rhombohedral BAlAsSb (R3m) / GGA-PBEsol / theoretical density 4.745 g/cm3 / ⟨d_NN⟩ 2.226 Å / unit-cell parameter a 3.839 Å / unit cell dimension c 19.29 Å / average of the 4 shortest interatomic distances from the B site 2.273 Å
tetragonal ZnCu3O4 (zinc copper oxide) (I4mm) / PBE+D3(BJ) / theoretical density 5.626 g/cm3 / ⟨d_NN⟩ 1.945 Å / unit-cell parameter a 5.458 Å / unit cell dimension c 6.341 Å / average of the 4 shortest interatomic distances from the Cu site 1.943 Å
cubic Mn3AsC (Pm-3m) / GGA-PBE (remark: not the ground state) / theoretical density 7.575 g/cm3 / ⟨d_NN⟩ 2.061 Å / unit-cell parameter a 3.807 Å / average of the 12 shortest interatomic distances from the As site 2.692 Å
orthorhombic BaCd2S3 (barium cadmium sulfide) (Cmmm) / GGA-PBEsol / theoretical density 4.694 g/cm3 / ⟨d_NN⟩ 2.626 Å / unit-cell parameter a 5.199 Å / b-axis lattice constant 15.07 Å / unit cell dimension c 4.139 Å / average of the 8 shortest interatomic distances from the Ba site 3.287 Å
AlF3 (Pm-3m), -1% biaxial strain in the (001) plane / r2SCAN meta-GGA / theoretical density 3.061 g/cm3 / ⟨d_NN⟩ 1.784 Å / shortest F nearest-neighbour distance 1.778 Å / distance from F to its farthest first-shell neighbor 1.801 Å / lattice strain Δd/d_0 of the (001) planes 0.270 % [measured: unstrained AlF3 (R-3c): density = 3.197 g/cm³ (293 K)]
trigonal W2SeTe3 (P3m1) / rev-vdW-DF2 / theoretical density 9.502 g/cm3 / ⟨d_NN⟩ 2.677 Å / unit-cell parameter a 3.476 Å / average of the 6 shortest interatomic distances from the W site 2.691 Å
2H-WSSe (P63mc) / PBE+D3(BJ) / theoretical density 8.808 g/cm3 / ⟨d_NN⟩ 2.452 Å / unit-cell parameter a 3.214 Å / unit cell dimension c 12.43 Å / average of the 6 shortest interatomic distances from the W site 2.471 Å
cubic NbAs (niobium arsenide) (Fm-3m) / GGA-PBEsol / theoretical density 7.862 g/cm3 / ⟨d_NN⟩ 2.607 Å / unit-cell parameter a 5.215 Å / average of the 6 shortest interatomic distances from the As site 2.607 Å [measured: NbAs (tetragonal, I41md): density = 7.93 g/cm³]
MgZnSc4O8 (F-43m), +2.4% uniaxial strain along [001] / r2SCAN meta-GGA / theoretical density 3.901 g/cm3 / ⟨d_NN⟩ 2.056 Å / shortest Sc nearest-neighbour distance 2.109 Å / distance from Sc to its farthest first-shell neighbor 2.143 Å / average strain perpendicular to the loading direction -0.770 %
ZrTiO4 (P63mc) / GGA-PBEsol / theoretical density 2.066 g/cm3 / ⟨d_NN⟩ 1.830 Å / unit-cell parameter a 6.138 Å / unit cell dimension c 10.01 Å / average of the 4 shortest interatomic distances from the Zr site 1.951 Å [measured: ZrTiO4 (orthorhombic, Pbcn): density = 5.15 g/cm³ (theoretical density from unit cell)]
PdAu3 (P-6m2) / GGA-PBEsol / theoretical density 17.66 g/cm3 / ⟨d_NN⟩ 2.823 Å / unit-cell parameter a 2.824 Å / unit cell dimension c 9.494 Å
trigonal Ca3SnI8 (calcium tin iodide) (P3m1) / rev-vdW-DF2 / theoretical density 4.311 g/cm3 / ⟨d_NN⟩ 3.149 Å / unit-cell parameter a 4.469 Å / unit cell dimension c 27.94 Å / average of the 6 shortest interatomic distances from the Ca site 3.132 Å